Simulation summary

| crystal | space group | system | theory | density of states within about 0.4 eV of the Fermi level [states/eV per atom] | spin polarisation near the Fermi level [%] | net spin moment of the cell [μB] | largest spin moment on one atom [μB] |
|---|---|---|---|---|---|---|---|
| NiCo₇B₈ | Pm | neutral cobalt antisite on the boron site (Co_B) (site 2 of 8), 32-atom cell | PBEsol | 0.503 | -12.15 | 2.218 | 0.944 |